DFT results

Task: estimate the r²SCAN result for Ag<sub>2</sub>V<sub>3</sub>SbS<sub>6</sub> (space group Amm2).
Answer: magnetic moment 0.00 μB per atom

Q: What does r²SCAN give for Cs<sub>2</sub>PtF<sub>5</sub> (space group P4/mmm)?
A: The magnetic moment is 0.00 μB per atom.

Task: estimate the r²SCAN result for Sr<sub>2</sub>MgNbO<sub>6</sub> (space group Fm-3m).
Answer: magnetic moment 0.10 μB per atom

Task: estimate the r²SCAN+rVV10 result for Sr<sub>3</sub>MgO (space group Pm-3m).
Answer: magnetic moment 0.07 μB per atom

Q: What does r²SCAN+rVV10 give for CsCeHgTe<sub>3</sub> (space group Cmcm)?
A: The magnetic moment is 0.00 μB per atom.

Task: estimate the r²SCAN result for YSc<sub>2</sub>HfS<sub>6</sub> (space group R3).
Answer: magnetic moment 0.09 μB per atom

Task: estimate the r²SCAN result for Zr<sub>4</sub>FeIr (space group I422).
Answer: magnetic moment 0.00 μB per atom

Task: estimate the r²SCAN result for LiSc<sub>2</sub>RuO<sub>6</sub> (space group P2<sub>1</sub>/c).
Answer: magnetic moment 0.00 μB per atom

Task: estimate the r²SCAN+U result for CaCrP<sub>2</sub>O<sub>7</sub> (space group P-1).
Answer: magnetic moment 0.36 μB per atom

Task: estimate the r²SCAN result for GdCrB<sub>4</sub> (space group Pbam).
Answer: magnetic moment 0.00 μB per atom

Task: estimate the r²SCAN+U result for PbCoPuO<sub>6</sub> (space group P-31c).
Answer: magnetic moment 0.00 μB per atom

Q: What does r²SCAN+U give for CsFeCl<sub>3</sub>·2H<sub>2</sub>O (space group Pcca)?
A: The magnetic moment is 0.00 μB per atom.

Task: estimate the r²SCAN result for dichromium carbide (space group P-31m).
Answer: magnetic moment 0.00 μB per atom

Q: What does r²SCAN+U give for CsNp2F8 (space group C2/m)?
A: The magnetic moment is 0.64 μB per atom.

Task: estimate the r²SCAN result for Ti<sub>3</sub>Pd<sub>2</sub>Zn (space group Pmmm).
Answer: magnetic moment 0.00 μB per atom

Q: What does r²SCAN+U give for SrMn<sub>2</sub>O<sub>4</sub> (space group Pmmn)?
A: The magnetic moment is 0.00 μB per atom.